Computed values

Calculations on a nearest-neighbor Nb_Hf–Al_Hf pair in m-hafnium(IV) oxide (charge -1, spin 1/2, about C1 symmetry, nucleus: O with 1 Nb at 2.03 Å and 2 Hf at 2.08 to 2.10 Å, 2.03 Å from the atom with the most spin) with DD-PBE0 on HSE06 geometries yield an isotropic ¹⁷O hyperfine coupling a of 2.48 MHz, an axial ¹⁷O hyperfine coupling b (A∥ = a + 2b) of -4.49 MHz, a quadrupole coupling eQVzz/h of ¹⁷O of 2.56 MHz and a net spin on the atom (in its Voronoi cell) of 0.035 electrons. Calculations on a free-standing 0.62 nm thick (110) film of cobalt monosilicide (CoSi) in P213 (12 atomic layers, both faces Si-terminated and cut 0.58 Å above the next Co/Si layer, with 3.7 H atoms/nm² adsorbed in an ordered layer on the top face, 300 K, current along [1-10]) with r2SCAN (remark: not checked against measurements; magnetic here, unlike the bulk, perhaps spuriously; functionals differ widely on its moments) yield a ballistic conductance per width (Fermi level shifted by -0.2 eV) of 2.13 G₀/nm, a ballistic conductance per width (Fermi level shifted by -0.1 eV) of 1.47 G₀/nm, a ballistic conductance per width (Fermi level shifted by +0.1 eV) of 1.06 G₀/nm and a ballistic conductance per width (Fermi level shifted by +0.2 eV) of 1.48 G₀/nm. With HSE06 + one-dimensional multiphonon theory, we obtain for As on Al's site in wurtzite AlN in P63mc (net spin 1 μB at charge +1 and 0 μB at charge 0) (remark: one charge is never the lowest (negative U); one vibration describes it poorly; other routes probably dominate; depends on where the coupling is taken; such values missed their lab check badly, and real capture can be far faster) a direct multiphonon capture cross-section at 300 K (electron capture at charge +1) of 7.1e-18 cm², a direct multiphonon capture cross-section at 150 K (electron capture at charge +1) of 1.1e-17 cm², a direct multiphonon capture cross-section at 450 K (electron capture at charge +1) of 7.9e-18 cm², a direct multiphonon capture coefficient at 300 K (electron capture at charge +1) of 1.5e-10 cm³/s and an activation energy of the capture cross-section near 300 K (electron capture at charge +1) of -0.01 eV. With RPBE//r²SCAN+rVV10, we obtain for a neutral Ge atom on C's site in clean diamond(001)-2×1 (1.01 nm² cell) (remark: r2SCAN+rVV10 missed its lab check; its electronic state is in doubt) a segregation energy from the ninth atomic layer to the second atomic layer (negative if favourable) of -3.22 eV, a segregation energy from the ninth atomic layer to the third atomic layer (between the dimer rows) (negative if favourable) of -2.47 eV, a segregation energy from the ninth atomic layer to the fourth atomic layer (between the dimer rows) (negative if favourable) of -1.84 eV, a segregation energy from the ninth atomic layer to the fourth atomic layer (under a dimer row) (negative if favourable) of 1.53 eV and a segregation energy from the ninth atomic layer to the sixth atomic layer (negative if favourable) of -0.09 eV. Calculations on the P_i defect in AlGaSb2 in P-4m2 (an ordered alloy) with r²SCAN+rVV10 (remark: the spin is unsure; a lower state may be missing) yield a unpaired electrons (charge +1) of 0.0, a unpaired electrons (charge 0) of 1, a unpaired electrons (charge -1) of 0.0 and a local moment on the P atom (charge 0, in its PAW sphere) of 0.07 μB. Calculations on Ti on Ga's site next to interstitial H in beta-Ga2O3 in C2/m (charge +1, spin 1/2, on the Ga site with 6 O at a mean 2.00 Å, about C1 symmetry, nucleus: Ga with 6 O at 1.93 to 2.09 Å, 3.04 Å from the atom with the most spin) with DD-PBE0 on HSE06 geometries yield a quadrupole coupling eQVzz/h of ⁶⁹Ga of 9.10 MHz and a net spin on the atom (in its Voronoi cell) of 0.007 electrons. With LAK on r²SCAN geometries, we obtain for an O atom (bonded to 1 In and 3 Zn; 2.90 Å from the defect) at interstitial H (charge -1; as H on metal; nearest metals Zn at 1.8 Å, In at 2.0 Å, In at 2.1 Å, Zn at 2.9 Å and Zn at 2.9 Å) in amorphous InZnO_x (In/Zn = 1/2) (remark: such values missed their lab check; a learned potential made the glass; usually not the lowest form at this charge; includes a lasting rearrangement of the glass; the sign means little, as η is near 1) a quadrupole coupling C_Q of ¹⁷O of 1.90 MHz. Calculations on the etch step (*O)3SiH + HF(g) + H2O(g) → (*O)2SiHF + *OH + H2O(g) (HF breaking the Si-O back bond, with H2O as the proton's relay) on α-cristobalite SiO2(101) with 4.9 Si-H per nm² (1.63 nm² cell) with HSE06-D3(BJ)//r²SCAN+rVV10 with a CCSD(T) cluster correction (remark: not checked against measurements; a better way to the gas may need less) yield a desorption energy of the gaseous product of 0.45 eV. Calculations on S substituting for Al at the coincidence interface of Al-terminated θ-CuAl2(001) with N-terminated WC-type TaN(0001) (most stable site, one solute atom per 1.08 nm², matched at 3:15 surface cells, rotated by 15°, TaN strained by 0.1% and -3.7%) with r2SCAN (remark: an idealized interface, with no sites tried inside the TaN) yield a shortest S-Al distance from the solute of 2.27 Å, a shortest S-N distance from the solute of 3.10 Å and a Voronoi volume of the S solute of 17.5 Å³. With r²SCAN+rVV10, we obtain for the etch step CCl4(g) → CCl3 (on 1 Sr) + Cl (on 2 Sr), where the CCl3 is held only through its Cl, with no bond from its C to the surface (CCl4 breaking its C-Cl bond) on tetragonal SrTiO3(001) (clean, SrO-terminated) (1.21 nm² cell) (remark: a structure isn't fully relaxed) a zero-point correction to the activation barrier (from the adsorbed state) of -0.02 eV and a zero-point correction to the transition-state energy (relative to the separated reactants) of -0.01 eV. Calculations on a free-standing 0.22 nm thick (0001) film of tantalum disilicide (TaSi2) in P6222 (1 atomic layer, 300 K, current along [11-20]) with r2SCAN (remark: not checked against measurements; the relaxation wasn't fully converged; magnetic here, unlike the bulk, perhaps spuriously; the density wasn't fully converged) yield a ballistic conductance per width (Fermi level shifted by -0.2 eV) of 4.47 G₀/nm, a ballistic conductance per width (Fermi level shifted by -0.1 eV) of 4.46 G₀/nm, a ballistic conductance per width (Fermi level shifted by +0.1 eV) of 4.66 G₀/nm and a ballistic conductance per width (Fermi level shifted by +0.2 eV) of 4.38 G₀/nm. Calculations on the Si-C pair (Si on Cu's site and interstitial C) in CuAl2 in I4/mcm (θ phase structure, 96-site supercell, 3.22 Å apart, sharing no host neighbours, C beside 4 Al) with r2SCAN yield a shortest C-Al distance of 1.95 Å. With PBE0-D3(BJ)//ωB97X-D3(BJ), we obtain for the gas-phase dissociative ionization e⁻ + FeCpEt(CO)2 → FeCp(CO)2 + C2H5⁺ + 2 e⁻ (remark: not checked against measurements) a thermochemical threshold energy at 0 K of 9.69 eV. Calculations on an O atom (neighbours Zn at 1.83 Å (which has 3 O), Zn at 1.90 Å (4 O), Zn at 1.98 Å (4 O); 2.98 Å from the defect) at an O vacancy (charge +2; the missing O was bonded to 4 Zn; nearest metals Zn at 1.9 Å, Zn at 2.1 Å, Zn at 2.4 Å, Zn at 3.0 Å and Zn at 3.3 Å) in amorphous Ga-Zn oxide (Ga:Zn = 1:2) (1 eV broadening, energy scale calibrated to ZnO's measured peak) with r²SCAN with half a core hole (remark: not checked against measurements; a learned potential made the glass) yield a peak cross-section of the O K-edge absorption (1st of 4 peaks) of 0.99 Mb, a peak cross-section of the O K-edge absorption (2nd of 4 peaks) of 0.91 Mb, a peak cross-section of the O K-edge absorption (3rd of 4 peaks) of 0.76 Mb and a peak cross-section of the O K-edge absorption (4th of 4 peaks) of 0.56 Mb. With rev-vdW-DF2, we obtain for CHNH2 on the Al-terminated (100) surface of NiAl a shortest bond from adsorbate C to surface Al of 2.01 Å, a shortest bond from adsorbate N to surface Al of 2.06 Å, a C-H bond length within the adsorbate of 1.10 Å, a C-N bond length within the adsorbate of 1.53 Å and a N-H bond length within the adsorbate of 1.03 Å. Calculations on the reactant complex of the gas-phase abstraction Ta(CH3)3Cl2 + GeH3 → Ta(CH3)3Cl + GeH3Cl (doublet) with ωB97X-D3(BJ) yield a Ta-Cl distance (bond that the reaction breaks) of 2.40 Å, a Ta-Cl Mayer bond order (bond that the reaction breaks) of 0.93, a Ge-Cl distance (bond that the reaction forms) of 2.91 Å and a Ge-Cl Mayer bond order (bond that the reaction forms) of 0.16. Calculations on the Ti-ended (111) surface of titanium(III) nitride (TiN) in Fm-3m (unreconstructed) with PBEsol (remark: not checked against measurements) yield a work function of 4.70 eV. Calculations on the Gd_As defect in monoclinic diarsenic triselenide in P21/c (on the 4e site with 3 Se neighbours at a mean 2.42 Å) with r²SCAN+rVV10 yield a Bader charge of the Gd atom (defect charge +2) of 1.85 e and a Bader charge of the Gd atom (defect charge 0) of 1.84 e. With PBEsol, we obtain for a free-standing 2.11 nm diameter [100] nanowire of cobalt monoaluminide (CoAl) in Pm-3m (88 atoms per repeat, as Al44Co44) a share of the bulk's bonds lost in the ideal cut (bonds of up to 2.93 Å) of 11 % and a share of undercoordinated atoms in the ideal cut of 41 %. With RPBE, we obtain for a nearest-neighbor V_W–Ga_W pair in bcc wolfram (in the lowest form on its migration path) (remark: the same calculation in PBEsol missed its lab check) a relaxation volume of -6.2 Å³. With HISS, we obtain for the W_Al defect in α-aluminum(III) oxide in R-3c (net spin 1 μB at charge +2 and 2 μB at charge +1) (remark: a lower state was found; such values missed their lab check) an emission width at 0 K (electron capture at charge +2) of 0.78 eV. Calculations on the reaction Si-O + HF → Si-F + H-O of one molecule with one Si-O bond in amorphous Y2Si2O7 (at one 1.67 Å bond picked as typical, with the attacked Si bonded to 4 O, and the leaving O to 2 Si at an angle of 123° to the bond) with r²SCAN+rVV10 (remark: barely checked against measurements; a learned potential made the glass; other bonds change too; probably about 0.2 eV too low, to judge by coupled cluster on molecules; the search is unsure in glasses with a metal; the highest of 2 saddles; the H passes by way of another atom; a higher saddle may lie on the way) yield a transition-state energy (relative to the free gas and the empty glass) of 1.42 eV and an activation barrier (from the molecule's lowest state beside the bond) of 2.46 eV. Calculations on the gas-phase oxidative addition RhCp + SiHCl3 → RhH(SiCl3)Cp with ωB97X-D3(BJ) (remark: an atom bridges the metal and another atom in the product) yield a Hirshfeld charge on the Rh in the product of 0.19 e. Calculations on the band of the bend of CH bonded to two C, Pt and Ru (mixed with the twist of CH2 bonded to C and Ru; the 3rd highest in wavenumber of 8 such; one mode per cell) at the reacting site after the step Pt(MeCp)Me3 → C9H15Pt* + H* (Pt(MeCp)Me3 dissociates at a C-H bond of the ring's methyl) on bare Ru(0001) surface (1.0 nm² cell) with r²SCAN+rVV10 (remark: not checked against measurements; the product may have lower forms) yield an infrared intensity (per cell, field normal to the surface) of 0.0 km/mol.